Simulation summary

Q: What does DFT-r2SCAN give for the (10-10) face of BaCu₂Si (barium copper silicide) (P6₃/mmc, hexagonal) (10.7 Å film)?
A: The work function is 2.8 eV.

Q: What does r2SCAN+rVV10 give for a neutral Zr vacancy in ZrMnRh2 (Fm-3m) (32-atom cell)?
A: The density of states within about 0.4 eV of the Fermi level is 0.326 states/eV per atom, the spin polarisation near the Fermi level is 19.21 %, the net spin moment of the cell is 38.58 μB and the largest spin moment on one atom is 4.164 μB.

Q: What does DFT-PBEsol give for Au₃Cu₂ intermetallic (Immm, orthorhombic)?
A: The bulk modulus is 166 GPa.

Q: What does HSE12 give for La₂Pd₂Zn intermetallic (C2/m, monoclinic)?
A: The calculated band gap is 0.0 eV.

Task: estimate the PBEsol+DMFT result for an As atom occupying an Al lattice site (As_Al) in V₃Al intermetallic (Pm-3n, cubic) (1 in 8).
Answer: largest lasting moment of a d shell in the paramagnet 0.477 μB and largest instantaneous moment of a d shell 1.941 μB

Task: estimate the BLYP result for PdPtF₈ (palladium platinum fluoride) (Imm2, orthorhombic).
Answer: calculated band gap 0.5 eV

Q: What does DFT-PBEsol give for Sc₄Pd₂AuIn intermetallic (R-3m, rhombohedral) (remark: without LO-TO splitting)?
A: The highest zone-center phonon is 227 cm-1.

Q: What does rev-vdW-DF2 give for IrBiSb (iridium bismuth antimonide) (P2₁/c, monoclinic) (remark: doubtful: the gap is so narrow that the bands may be crossed or inverted)?
A: The calculated band gap is 0.0 eV.